Relaxed structures from a DFT study of interstitial O near the interface of Al2O3 on 4H-SiC(0001)

They can include metastable forms and reference structures, such as a clean host or a free molecule. Learned potentials proposed many of the starting structures, and made any amorphous part.

A periodic cell (Al100C150H8O163Si150, charge -1, net moment 1 μB), relaxed in HSE06:
571
Lattice="10.6706 11.0892 0 -11.5242 11.0892 0 0.2194 0.2714 24.2736" pbc="T T T"
C -3.343 11.889 0.148
C 7.784 11.902 0.103
C -0.752 3.122 0.19
C -3.795 3.739 0.223
C -4.609 6.654 0.232
C 0.419 8.193 0.206
C -5.498 9.635 0.182
C 5.657 9.64 0.191
C -1.188 14.184 0.242
C -4.194 14.844 0.223
C 3.85 15.514 0.176
C -7.226 15.552 0.178
C -5.016 17.759 0.222
C 0.038 19.316 0.203
C -2.806 20.018 0.242
C 0.084 0.108 0.279
C -7.662 7.524 0.292
C 3.454 7.542 0.294
C -2.44 8.893 0.307
C -8.485 10.503 0.274
C -0.416 11.208 0.315
C -6.337 12.625 0.32
C 4.753 12.592 0.324
C 2.236 2.367 0.361
C 1.309 5.267 0.385
C -1.646 5.974 0.449
C 1.795 13.395 0.361
C 0.876 16.329 0.379
C -2.044 17.081 0.437
C 2.617 10.392 0.547
Si -2.465 2.54 0.773
Si -6.361 6.185 0.765
Si 4.76 6.21 0.763
Si -4.216 8.398 0.825
Si 6.954 8.411 0.783
Si 9.031 10.698 0.847
Si -5.033 11.368 0.805
Si 6.104 11.375 0.798
Si -2.908 13.611 0.804
Si -5.904 14.376 0.843
Si 0.475 1.871 0.853
Si -3.375 5.441 0.914
Si 1.706 7.038 0.88
Si -7.164 9.22 0.904
Si 4.007 9.217 0.9
Si -10.198 9.916 0.883
Si 0.85 9.895 0.853
Si -2.118 10.678 0.902
Si 0.037 12.931 0.904
Si 5.174 14.348 0.853
Si -3.774 16.547 0.906
Si 1.289 18.11 0.877
Si 2.653 4.082 1.004
Si -1.198 7.694 1.023
Si 3.065 12.129 0.981
Si -8.02 12.185 0.985
Si 2.209 15.123 0.995
Si -1.576 18.802 0.984
Si -0.379 4.747 1.056
Si -0.806 15.835 1.068
C -2.46 2.55 2.714
C -6.364 6.222 2.708
C 4.748 6.262 2.706
C -4.217 8.438 2.74
C 7.057 8.437 2.696
C 4.342 9.325 2.702
C 9.072 10.687 2.748
C -5.076 11.399 2.733
C 6.166 11.47 2.707
C -2.921 13.615 2.738
C 0.51 1.822 2.761
C -3.375 5.467 2.8
C 1.676 6.942 2.788
C -7.204 9.215 2.781
C -10.157 9.937 2.776
C 0.781 9.926 2.78
C -2.142 10.672 2.791
C 3.064 12.13 2.841
C -8.048 12.171 2.83
C 0.071 12.884 2.8
C -5.916 14.376 2.753
C 5.178 14.358 2.758
C 2.192 15.102 2.847
C -3.774 16.568 2.794
C 1.341 18.056 2.783
C -1.582 18.797 2.842
C 2.629 4.06 2.855
C -0.39 4.728 2.888
C -1.246 7.696 2.877
C -0.795 15.83 2.899
Si 5.385 7.937 3.34
Si -1.203 1.323 3.383
Si -2.1 4.238 3.434
Si -5.088 4.995 3.392
Si 3.044 5.803 3.434
Si -2.967 7.198 3.422
Si -5.928 7.946 3.367
Si -8.9 8.694 3.411
Si -0.898 9.453 3.445
Si -3.828 10.168 3.4
Si 7.376 10.182 3.366
Si -6.763 10.925 3.416
Si 4.502 11.026 3.389
Si 1.329 11.617 3.435
Si -9.759 11.662 3.41
Si -1.663 12.39 3.407
Si -4.635 13.126 3.369
Si 6.519 13.163 3.359
Si -7.607 13.901 3.436
Si 3.486 13.869 3.439
Si -2.521 15.324 3.438
Si -5.498 16.1 3.387
Si 2.624 16.838 3.413
Si -3.285 18.289 3.406
Si -1.193 20.538 3.412
Si 0.922 3.522 3.459
Si 0.006 6.436 3.479
Si 0.488 14.591 3.47
Si -0.337 17.564 3.467
Si 1.781 8.598 3.585
O 3.308 9.043 3.58
C 5.194 7.952 5.246
C -1.222 1.309 5.288
C 0.91 3.514 5.337
C -2.104 4.239 5.322
C 3.027 5.766 5.328
C -2.965 7.206 5.313
C -5.937 7.947 5.277
C -8.91 8.689 5.306
C -0.861 9.442 5.333
C -3.822 10.166 5.297
C 7.322 10.168 5.27
C -6.784 10.915 5.304
C 4.34 10.915 5.274
C 1.319 11.623 5.326
C -9.766 11.652 5.302
C -1.666 12.391 5.308
C -4.649 13.126 5.28
C 6.46 13.124 5.271
C -7.625 13.88 5.321
C 3.469 13.863 5.322
C 0.482 14.594 5.345
C -2.519 15.338 5.324
C -5.506 16.096 5.287
C 5.583 16.083 5.29
C 2.613 16.826 5.309
C -0.364 17.561 5.342
C -3.352 18.304 5.299
C -1.217 20.533 5.302
C 0.015 6.446 5.355
C 1.996 8.641 5.452
Si 3.828 9.164 5.814
Si 0.481 1.788 5.934
Si 2.616 4.024 5.942
Si -3.383 5.481 5.928
Si 4.749 6.248 5.919
Si -1.262 7.704 5.944
Si -4.24 8.442 5.926
Si 6.882 8.45 5.913
Si -7.206 9.184 5.923
Si -10.185 9.924 5.928
Si -2.125 10.673 5.937
Si 9.02 10.67 5.91
Si -5.084 11.404 5.921
Si 6.036 11.392 5.907
Si -8.061 12.149 5.924
Si 3.041 12.126 5.915
Si 0.046 12.868 5.944
Si -2.952 13.617 5.933
Si 8.15 13.608 5.926
Si -5.914 14.371 5.92
Si 5.182 14.356 5.917
Si 2.191 15.098 5.941
Si -0.805 15.832 5.948
Si -3.795 16.584 5.922
Si 4.315 17.317 5.926
Si 1.339 18.054 5.945
Si -1.65 18.804 5.928
Si -0.398 4.726 5.955
Si 1.701 6.928 6.016
Si 0.825 9.927 6.006
C 0.481 1.781 7.818
C 2.612 4.011 7.829
C -0.388 4.732 7.837
C -3.369 5.487 7.809
C 4.744 6.238 7.811
C -1.246 7.709 7.819
C -4.235 8.442 7.812
C 6.871 8.448 7.8
C -7.211 9.182 7.818
C 3.869 9.178 7.769
C -2.109 10.672 7.821
C 9.01 10.667 7.797
C -5.088 11.398 7.806
C 6.019 11.39 7.791
C -8.062 12.143 7.808
C 3.034 12.134 7.801
C 0.046 12.872 7.828
C -2.959 13.619 7.822
C 8.143 13.608 7.815
C -5.915 14.372 7.809
C 5.183 14.36 7.805
C 2.187 15.096 7.825
C -0.809 15.833 7.83
C -3.792 16.588 7.805
C 4.318 17.316 7.814
C 1.334 18.044 7.829
C -1.657 18.806 7.804
C 0.485 21.001 7.812
C 1.737 6.933 7.88
C 0.873 9.925 7.868
Si -0.818 3 8.436
Si 4.325 4.51 8.439
Si -1.666 5.986 8.45
Si 6.455 6.724 8.448
Si 3.456 7.464 8.446
Si -2.532 8.94 8.446
Si 8.576 8.942 8.432
Si 5.576 9.667 8.433
Si -8.487 10.422 8.449
Si 2.602 10.414 8.441
Si -3.396 11.892 8.448
Si 7.711 11.879 8.432
Si -6.353 12.643 8.425
Si 4.746 12.63 8.415
Si -9.333 13.372 8.447
Si 1.762 13.368 8.443
Si -1.246 14.101 8.44
Si 3.899 15.588 8.438
Si -2.087 17.087 8.442
Si 0.049 19.274 8.448
Si -0.8 22.227 8.43
Si 1.319 5.215 8.486
Si -4.644 6.713 8.453
Si 0.458 8.183 8.474
Si -5.507 9.671 8.459
Si -0.397 11.151 8.464
Si -4.216 14.881 8.459
Si 6.883 14.866 8.454
Si 0.902 16.319 8.461
Si 3.037 18.545 8.453
C -0.829 2.986 10.312
C -1.647 6.003 10.319
C -4.638 6.707 10.334
C 3.449 7.458 10.349
C -2.534 8.944 10.321
C 8.57 8.947 10.308
C 2.603 10.431 10.348
C -0.385 11.133 10.339
C -3.416 11.883 10.341
C 7.69 11.872 10.327
C 4.744 12.645 10.287
C -6.352 12.653 10.295
C -1.261 14.085 10.319
C -7.2 15.59 10.335
C 3.901 15.581 10.332
C -2.072 17.102 10.312
C -5.065 17.809 10.332
C 3.026 18.537 10.348
C 0.056 19.259 10.341
C -0.796 22.211 10.312
C 1.319 5.203 10.386
C 0.472 8.172 10.361
C -5.517 9.661 10.362
C 5.576 9.668 10.353
C -8.488 10.432 10.352
C -9.327 13.375 10.357
C 1.767 13.376 10.352
C -4.207 14.903 10.375
C 6.894 14.887 10.371
C 0.898 16.3 10.368
Si 0.473 1.765 10.896
Si 2.625 4.008 10.95
Si -0.42 4.722 10.946
Si 4.758 6.235 10.937
Si -7.223 9.17 10.949
Si -2.113 10.664 10.912
Si 8.999 10.66 10.9
Si 3.056 12.159 10.947
Si 0.042 12.866 10.907
Si -2.978 13.605 10.902
Si 8.13 13.589 10.888
Si -5.906 14.367 10.924
Si 5.192 14.356 10.913
Si 2.198 15.097 10.943
Si -0.845 15.824 10.939
Si 4.333 17.313 10.938
Si 0.481 20.976 10.945
Si -3.321 5.545 11.028
Si 1.747 6.928 10.966
Si -1.249 7.726 10.96
Si -4.232 8.425 10.994
Si 6.869 8.437 10.985
Si 3.872 9.181 10.953
Si 0.9 9.896 10.954
Si -5.129 11.392 10.975
Si 5.974 11.394 10.967
Si -8.035 12.162 10.956
Si -3.746 16.652 11.032
Si 1.324 18.015 10.966
Si -1.67 18.822 10.953
H 0.495 1.721 12.371
H 4.731 6.208 12.428
H 0.081 12.83 12.381
H 4.302 17.285 12.429
O -0.549 4.639 12.525
O -2.041 10.729 12.547
O 9.085 10.736 12.533
O 8.024 13.509 12.55
O -0.968 15.756 12.519
O 2.785 4.018 12.627
O 1.837 6.885 12.628
O -1.358 7.892 12.61
O -4.201 8.281 12.59
O 6.911 8.32 12.585
O -7.345 9.252 12.6
O 3.757 9.286 12.606
O 0.894 9.709 12.598
O -5.352 11.433 12.601
O 5.761 11.483 12.608
O -7.887 12.248 12.631
O 3.199 12.253 12.623
O -3.097 13.539 12.564
O -5.916 14.285 12.595
O 5.186 14.268 12.586
O 2.365 15.109 12.623
O 1.415 17.969 12.628
O -1.776 19.001 12.605
O 0.469 20.776 12.587
O -3.124 5.714 12.654
O -3.546 16.839 12.655
Al -3.007 7.401 13.541
Al -6.842 10.823 13.471
Al 4.247 10.863 13.491
Al 3.606 13.991 13.54
Al -3.416 18.544 13.546
Al -7.508 13.984 13.556
Al -1.745 4.054 13.662
Al 2.036 8.5 13.654
Al -0.966 9.421 13.684
Al 6.476 13.38 13.703
Al -2.157 15.171 13.667
Al 1.607 19.58 13.661
Al -1.337 20.523 13.679
Al -1.977 12.126 13.754
Al 9.145 12.11 13.755
Al -4.62 13.463 13.762
Al 2.559 5.414 13.929
Al 2.143 16.502 13.933
O -1.192 13.689 14.119
O -0.772 2.592 14.157
O -0.671 11.09 14.436
O 10.501 11.113 14.4
O -3.378 3.724 14.545
O -2.416 8.855 14.601
O -8.357 10.145 14.581
O 2.718 10.123 14.606
O -3.576 12.119 14.603
O 7.533 12.089 14.597
O -6.379 13.043 14.635
O 4.672 12.979 14.621
O -3.779 14.877 14.584
O -2.81 20.016 14.612
O 3.925 4.38 14.728
O 2.897 7.082 14.71
O 3.513 15.453 14.73
O 2.488 18.166 14.715
O 0.491 8.798 14.755
O 0.07 19.86 14.759
O 1.259 4.53 14.936
Al -9.983 11.043 14.865
Al 1.05 10.982 14.861
O 1.542 12.7 14.902
O -9.477 12.761 14.862
O 0.849 15.63 14.944
O -1.354 5.197 15.042
O -1.742 16.298 15.044
Al 0.717 2.777 15.056
O -5.921 10.447 15.116
O 5.152 10.444 15.137
Al 0.271 13.879 15.063
O -3.505 6.774 15.229
O -3.879 17.936 15.229
Al -3.187 5.077 15.679
Al -3.554 16.257 15.712
Al -4.397 11.161 15.787
Al 6.672 11.18 15.786
Al 0.129 5.466 15.948
Al -0.271 16.586 15.962
Al -7.247 9.619 16.054
Al 3.82 9.601 16.064
Al -2.968 8.321 16.196
Al -6.768 12.471 16.246
Al -3.351 19.501 16.225
Al 4.286 12.461 16.261
Al -7.087 15.472 16.412
Al 3.999 15.454 16.426
Al 2.846 7.145 16.467
Al 2.445 18.261 16.474
O -0.094 2.351 16.65
O 0.985 6.867 16.553
Al 0.397 8.589 16.571
O 0.526 10.607 16.635
O -10.472 10.673 16.609
O -0.596 13.53 16.628
O 0.571 17.988 16.603
Al -0.026 19.722 16.588
O 5.789 15.427 16.745
O -5.312 15.477 16.741
O 4.528 7.994 16.811
O -8.769 8.881 16.804
O -6.54 8.041 16.867
O 2.308 8.867 16.881
O -3.697 9.962 16.869
O 7.365 10.033 16.912
O -5.112 12.462 16.886
O 5.952 12.467 16.885
O -7.596 11.118 16.999
O 3.447 11.102 17.016
O -1.382 8.34 17.063
O 3.243 5.516 17.243
O 3.586 13.843 17.152
O -7.457 13.855 17.155
O 2.84 16.633 17.244
O -1.788 19.585 17.152
O -2.277 4.917 17.273
O -2.634 16.243 17.3
Al -0.293 12.021 17.481
Al 0.299 0.918 17.59
O 0.322 4.696 17.607
O -0.088 15.831 17.615
Al -1.045 3.506 17.741
O -3.791 7.395 17.732
Al 6.434 14.011 17.705
Al -4.71 14.051 17.679
Al -1.532 14.728 17.73
O -4.218 18.583 17.707
Al 1.9 10.491 17.828
Al -9.121 10.417 17.851
O 8.118 13.643 18.086
O -3.043 13.811 18.06
Al -5.43 7.828 18.247
Al 5.634 7.789 18.191
Al -2.595 6.246 18.341
O -1.693 11.403 18.341
O 1.336 12.202 18.297
Al 1.875 5.125 18.387
O -9.619 12.134 18.4
Al 1.444 16.31 18.382
Al -2.861 17.631 18.37
O 0.526 8.865 18.612
O 9.725 11.212 18.575
Al -8.219 13.187 18.612
Al 2.778 13.191 18.599
O 0.202 20.21 18.634
Al 7.065 10.316 18.699
Al -3.699 10.378 18.672
Al -1.188 8.626 18.838
O -5.345 9.508 18.944
O 5.497 9.492 18.887
Al -1.602 20.237 18.989
O 2.368 3.537 19.191
O 1.906 14.69 19.16
O -0.45 2.623 19.26
O -1.317 6.931 19.335
O -8.231 9.904 19.263
O -1.004 13.885 19.257
O 5.661 14.487 19.339
O 2.473 10.042 19.412
Al 8.737 12.52 19.415
Al -2.38 12.661 19.41
O -5.346 14.561 19.364
O -1.684 18.393 19.43
O 5.416 6.444 19.473
O -5.766 6.473 19.543
O 4.07 12.175 19.516
O -6.88 12.278 19.502
O 1.749 6.414 19.619
O -2.632 9.31 19.625
O 8.185 9.345 19.609
O -4.129 11.934 19.571
O 6.927 11.905 19.552
Al 1.842 8.292 19.73
Al -6.655 10.474 19.659
O 1.289 17.57 19.655
O -3.099 5.361 19.76
Al 4.162 10.272 19.787
O -3.344 16.639 19.769
Al 1.392 19.549 19.846
Al -4.993 16.205 19.947
Al -4.764 5.046 19.98
Al 0.481 14.106 20.073
Al 1.006 2.906 20.174
O 3.59 8.277 20.336
Al 5.441 13.052 20.425
Al -5.517 13.135 20.459
O -7.762 8.101 20.711
Al -1.803 6.139 20.906
Al -2.047 17.429 20.933
Al 4.471 6.95 20.962
O 0.976 12.705 20.965
O -1.317 20.807 20.952
Al -6.672 6.894 21.113
O -1.795 12.132 21.109
O -9.988 12.511 21.066
O 0.711 4.279 21.2
O -0.613 9.596 21.242
O 9.185 12.226 21.206
O 0.22 15.416 21.179
Al 1.489 6.025 21.45
Al 8.507 9.211 21.411
O -6.529 10.317 21.434
Al 1.107 16.978 21.429
Al -2.429 9.193 21.455
Al 10.756 11.368 21.491
O 0.968 20.345 21.501
O 3.462 5.597 21.607
O -2.865 7.383 21.604
O 1.538 8.173 21.565
O 4.414 10.355 21.57
Al -0.106 11.332 21.591
O 3.966 13.649 21.552
O -7.061 13.698 21.609
O 2.998 16.55 21.615
O -0.442 18.03 21.732
O -3.218 18.513 21.723
O -4.716 5.13 21.81
O -0.302 6.639 21.789
O 5.75 7.868 21.829
O -4.197 13.43 21.782
O 6.72 13.385 21.791
O -5.033 16.232 21.78
O -5.384 7.885 21.899
Al 2.484 12.528 21.922
O -1.935 4.605 21.995
O -3.722 10.344 21.965
O 7.22 10.344 21.964
O -2.247 15.839 22.044
Al 2.863 9.343 22.051
Al -8.033 9.367 22.067
Al -8.496 12.587 22.136
O 1.931 10.854 22.177
Al -3.07 12.015 22.38
Al 7.808 12.01 22.369
Al -3.509 3.906 22.529
Al -0.037 8.344 22.537
Al -5.264 9.621 22.48
Al 5.686 9.564 22.529
Al -3.819 15.052 22.528
Al -0.399 19.71 22.513
Al -4.209 6.791 22.568
Al 3.5 15.117 22.617
Al -7.563 15.236 22.598
Al -4.617 17.875 22.561
Al -0.267 4.383 22.711
Al -0.658 15.343 22.756
O -8.274 11.015 23.051
O -11.091 11.399 23.142
O -2.139 20.278 23.12
O 2.644 2.873 23.184
O 1.271 5.364 23.239
O -7.602 8.06 23.163
O 3.669 8.265 23.183
O -1.791 8.971 23.203
O -0.503 11.657 23.22
O 2.217 13.815 23.179
O 0.825 16.371 23.239
H -6.141 12.896 23.5
H 4.928 12.855 23.503
H -1.396 6.313 23.634
H -1.772 17.4 23.623
